DFT results

In₂Ga₂P₃As, slab model of the (112̄0) surface, about 10 Å thick, orientation given in the ordered crystal's axes, with antimony in place of the outermost arsenic
functional: HISS
electron affinity (EA): 3.53 eV

Hg₂Zn₃Se₄Te (No. 160), (010) facet, slab thickness = 6.3 Å
functional: r2SCAN+D4
electron affinity (EA): 4.19 eV

Hf₃N₄ (No. 166), (112̄0) facet, slab thickness = 8.5 Å
functional: mTASK
electron affinity (EA): 0.35 eV

MgCd₂Se₃ (No. 12), (100) facet, slab thickness = 11.8 Å
functional: mTASK
electron affinity (EA): 3.06 eV

ScSe₂, slab model of the (001) surface, thickness of about 10 Å, with substitution of the outermost Se by Te
functional: GGA-PBEsol
electron affinity (EA): 4.02 eV

In₃Ga₂P₄Sb (No. 8), (010) facet, slab thickness = 6.2 Å
functional: HSE06
electron affinity (EA): 4.46 eV

InAl₃P₂Sb₂ (No. 160), (112̄0) facet, slab thickness = 6.3 Å
functional: HSE06
electron affinity (EA): 4.69 eV

Cd₂HgZn₂Se₅ (No. 160), (112̄0) facet, slab thickness = 4.2 Å
functional: SG4
electron affinity (EA): 3.69 eV